Computed values

| formula | symmetry | case | theory | remark | calculated energy gap [eV] | measured |
|---|---|---|---|---|---|---|
| rhombohedral Si6C | R3m | -2.25% axial strain in the [11-20] direction | r²SCAN | - | 0.0 | - |
| monoclinic W3MoS4Se4 | Pm | -0.75% axial strain in the [010] direction | HSE06@PBE | - | 1.2 | - |
| trigonal CsRbZrF6 | P-3m1 | +0.75% axial strain in the [1-100] direction | HSE06@PBE | - | 9.5 | - |
| trigonal SnSi4C5 | P3m1 | - | r²SCAN | - | 1.2 | - |
| cubic MgCdGa4O8 | F-43m | biaxial ε∥ = -2%, (001) plane | HSE06@PBE | - | 3.7 | - |
| rhombohedral Fe2CoMn | R3m | - | GGA-PBEsol | doubtful | 0.0 | - |
| orthorhombic MgNbPBr | Pmm2 | - | WC | - | 0.0 | - |
| tetragonal CsSnI2Br | P4/mmm | biaxial ε∥ = +0.8%, (001) plane | GGA-PBE | - | 0.5 | unstrained CsSnI2Br (phase not stated): optical gap = 1.37 eV (Tauc plot) |
| rock-salt barium selenide | - | +3.6% axial strain in the [111] direction | AM05 | - | 1.9 | unstrained BaSe (NaCl type, Fm-3m): band gap = 3.42 eV (single crystal, 2 K, indirect, X conduction band to Γ valence band) |
| tetragonal ScAlN2 | P4/mmm | keeping the ScGaN2 lattice | PBE0 | - | 2.7 | - |
| trigonal CdHgSSe | P3m1 | -0.75% axial strain in the [11-20] direction | r2SCAN+D3(BJ) | - | 0.2 | - |
| YCl3 | P63/m | at 3 GPa | rVV10 | - | 4.1 | - |
| Zn3GeO4 | R3m | - | LDA | - | 0.2 | - |
| BiInSe3 | - | isolated sheet | HSE06@PBE | - | 1.7 | - |
| orthorhombic HfZr2GeSe8 | Pmm2 | - | HSEsol | - | 0.0 | - |
| orthorhombic copper thiophosphate (Cu3PS4) | Pmn21 | - | HSE | - | 2.2 | - |
| monoclinic SnCuO2 | Pm | - | r²SCAN | - | 0.0 | - |
| tetragonal Cd2MgSSe2 | I-4m2 | - | PBE0 | - | 2.9 | - |
| GeSb2Se4 | R3m | - | LAK | - | 0.3 | - |
| hexagonal HfSSe | P63mc | - | HSE | - | 1.4 | - |
| trigonal CdPbS2 | P3m1 | keeping the CdHgS2 lattice | r2SCAN+rVV10 | - | 0.7 | - |
| hexagonal cesium magnesium bromide (CsMgBr3) | P63/mmc | keeping the CsCdBr3 lattice | HSE06@PBE | - | 5.3 | - |
| orthorhombic Li2CoCl4 | Cmmm | +0.5% axial strain in the [010] direction | r2SCANh | doubtful: the cells may differ in a second way, such as a distortion that only some of them made, so their differences needn't come from the stated change | 3.1 | - |
| cuprite cuprous oxide | - | -1.5% axial strain in the [111] direction | GGA-PBEsol | - | 0.5 | unstrained Cu2O (Pn-3m): band gap = 2.17 eV (0 K, direct) |